Calculated properties

PBEsol predicts that Sc$_4$RuCu$_2$Zn [R$\bar{3}$m, #166] (in the Sc$_4$RuPd$_2$Zn lattice) has a density of states N(E) averaged over approximately E$_F$ ± 0.2 eV of 0.705 states/eV per atom.